crystal & space group & system & theory & remark & core-level F 1s binding-energy shift (relative to F on O's site at charge +1) [eV] \\
\hline
monoclinic hafnium oxide & P2_1/c & interstitial F adjacent to a Ba atom occupying a Hf lattice site, charge -3, on the O site with 3 Hf at 2.04 to 2.14 Å, atom: F with 3 Hf at 2.19 to 2.59 Å, 7 O at 2.32 to 2.81 Å and 1 Ba at 2.54 Å, part of the defect & HSE06 ΔSCF on r2SCAN geometries & such values missed their lab check, which had only other elements & -2.31 \\